tetragonal NaInSe<sub>2</sub> (I-42d, No. 122), constrained to the NaInS<sub>2</sub> lattice by GGA-PBEsol → conduction-band effective mass 0.19 mₑ
trigonal WSSe (P3m1, No. 156), (0001) plane strained biaxially by +1.5%, remaining dimensions unchanged by GFN1-xTB (tight binding) (remark: doubtful: it relaxed to a cell whose proportions differ from the given one's by over 8%) → conduction-band effective mass 0.55 mₑ
GaSeS (P1) by DFT-LDA → conduction-band effective mass 0.22 mₑ
monoclinic C<sub>10</sub>H<sub>6</sub>Ga<sub>2</sub>F<sub>4</sub>N<sub>4</sub> (C2/m, No. 12), -1.5% uniaxial deformation along [001] by HISS → conduction-band effective mass 3.58 mₑ
triclinic tetrathiafulvalene (C<sub>6</sub>H<sub>4</sub>S<sub>4</sub>) by r2SCAN+D3(BJ) (remark: doubtful) → conduction-band effective mass 2.90 mₑ
cubic ordered Ba<sub>0.25</sub>Sr<sub>0.75</sub>O (Pm-3m, No. 221) by r2SCAN+rVV10 → conduction-band effective mass 0.51 mₑ
triclinic C<sub>4</sub>F<sub>4</sub>S<sub>3</sub> (P-1, No. 2) by rVV10 (remark: doubtful) → conduction-band effective mass 2.41 mₑ
trigonal Na<sub>2</sub>Ta<sub>2</sub>Se<sub>3</sub>S (P3m1, No. 156), (0001) plane strained biaxially by +2%, remaining dimensions unchanged by MGGAC (remark: doubtful) → conduction-band effective mass 0.56 mₑ
cubic SnTiBr<sub>6</sub> (Fm-3m, No. 225) by optB86b-vdW (remark: doubtful) → conduction-band effective mass 2.26 mₑ
monoclinic Cu<sub>2</sub>InAlO<sub>4</sub> (P2/m, No. 10), at a pressure of 3 GPa by mBJ → conduction-band effective mass 0.65 mₑ
rhombohedral Al<sub>6</sub>N<sub>5</sub>As (R3, No. 146) by AM05 → conduction-band effective mass 0.24 mₑ
hexagonal BI<sub>3</sub> (P6<sub>3</sub>/m, No. 176) by optB86b-vdW (remark: doubtful) → conduction-band effective mass 2.03 mₑ
α-V<sub>2</sub>O<sub>5</sub> by HISS → conduction-band effective mass 3.23 mₑ
tetragonal MgAg<sub>2</sub>TiSe<sub>4</sub> (I-4, No. 82) by AM05 (remark: doubtful) → conduction-band effective mass 0.97 mₑ
Sn3SiO8 (I-42m) by HSE → conduction-band effective mass 0.24 mₑ
NiAs-type BaO (P63/mmc), -1% biaxial strain in the (10-10) plane by HSE (remark: doubtful) → conduction-band effective mass 0.55 mₑ; vs experimental value: unstrained BaO (phase not stated): electron mass 0.86 m_e (500 to 700 K, polaron, Hall mobility)
monoclinic GdY<sub>3</sub>Al<sub>4</sub>O<sub>12</sub> (Pm, No. 6), constrained to the GdY<sub>3</sub>Sc<sub>4</sub>O<sub>12</sub> lattice by HISS → conduction-band effective mass 0.40 mₑ
cubic SiN<sub>2</sub> (Pa-3, No. 205) by mBJ → conduction-band effective mass 0.63 mₑ
tetragonal BSb (P4<sub>2</sub>/mnm, No. 136) by r²SCAN → conduction-band effective mass 0.36 mₑ
C14H4S12 (P-1) by PBEsol+D3(BJ) → conduction-band effective mass 2.47 mₑ
rhombohedral CaMgO<sub>4</sub> (R-3, No. 148), P-1-type order, 50% pairs of dissimilar atoms by TM → conduction-band effective mass 1.18 mₑ
monoclinic HgMg<sub>2</sub>Zn<sub>2</sub>SeTe<sub>4</sub> (Cm, No. 8), +1% equibiaxial strain in (010) by GGA-PBEsol (remark: doubtful: the gap is so narrow that the bands may be inverted) → conduction-band effective mass 0.06 mₑ
MgHg3Se2Te2 (Cmm2) by TASK → conduction-band effective mass 0.09 mₑ
NiWO4 (P2/c) by WC → conduction-band effective mass 0.85 mₑ